Computed values

| Compound | Space group | Method | Formation energy [eV per atom] |
|---|---|---|---|
| tetragonal InAlSe$_{2}$ | #119 | r²SCAN | -0.7 |
| Zr6NiAl2 | P-62m | r²SCAN | -0.4 |
| orthorhombic CeNiGa$_{2}$ | #65 | r²SCAN | -0.6 |
| tetragonal LaZnSb$_{2}$ | #129 | r²SCAN+rVV10 | -0.8 |
| rhombohedral Bi$_{2}$Sn$_{2}$Sb$_{2}$Te$_{2}$Se$_{3}$ | #166 | PBE | -0.3 |
| tetragonal CaAlGe | #109 | r²SCAN | -0.5 |
| monoclinic Rb$_{2}$SiSeS$_{2}$ | #12 | r²SCAN+rVV10 | -1.3 |
| trigonal NaNi$_{3}$O$_{6}$Br | #143 | r²SCAN+rVV10 | -1.1 |
| tetragonal LaCuZn$_{4}$Si$_{2}$ | #123 | r²SCAN | -0.3 |
| monoclinic Rb$_{2}$MnO$_{3}$ | #15 | r²SCAN+U | -1.8 |
| cubic ZnRu$_{2}$O$_{4}$ | #227 | r²SCAN | -1.1 |
| AgSbSBr2 | Cmcm | optB86b-vdW | -0.4 |
| orthorhombic MgSn$_{2}$F$_{6}$ | #31 | r²SCAN | -2.9 |
| orthorhombic PO$_{2}$ | #31 | r²SCAN+rVV10 | -1.9 |
| RbLi₃SiO₄ | P1̄, #2 | r²SCAN | -2.4 |
| monoclinic SrV$_{2}$O$_{6}$ | #12 | r²SCAN | -2.8 |